Simulation summary

Task: estimate the DFT (r2SCAN) result for CaHf2MgP4 in P4/mmm (sheared by +4.5% between the [110] and [001] axes).
Answer: electronic density of states near the Fermi level (within about 0.2 eV) 0.193 states/eV per atom, strain energy E_s 6.322 meV/atom and tangential stress 2.351 GPa

Q: What does DFT (LDA) give for a sheet of S2Se2SnTi (in-plane strain: -0.5%, biaxial)?
A: The nearest-neighbor distance averaged over all atoms is 2.475 angstrom, the thickness t measured between outermost atomic centres is 3.176 angstrom, the shortest Se nearest-neighbour distance is 2.539 angstrom and the maximum distance from Se to its first-shell neighbors is 2.700 angstrom.

Task: estimate the DFT (LDA) result for GeSi3Ti2 in Aem2.
Answer: electronic density of states near the Fermi level (within about 0.4 eV) 0.764 states/eV per atom

Q: What does rev-vdW-DF2 give for B6N5P in Cm?
A: The cell volume per atom is 10.8 Å3/atom.

Q: What does DFT-PBEsol give for BiLi2NbSe6 in R-3 (external pressure of 1.5 GPa)?
A: The electronic density of states near the Fermi level (within about 0.2 eV) is 0.560 states/eV per atom.

Task: estimate the optB88-vdW result for Ca2FeMoSi2 in P-4m2 (external pressure of 1.5 GPa).
Answer: magnetic moment per atom 0.36 μB/atom

Q: What does GLLB-SC give for C2SiZr in P6_3mc ((0001)-plane biaxial strain: +3%, cell clamped out of plane)?
A: The theoretical lowest direct band-gap energy E_dir is 2.065 eV.

Task: estimate the DFT-PBEsol result for Bi2Ni2SrTi in R3m (+0.8% (0001) biaxial strain) (remark: doubtful).
Answer: electronic density of states near the Fermi level (within about 0.2 eV) 0.235 states/eV per atom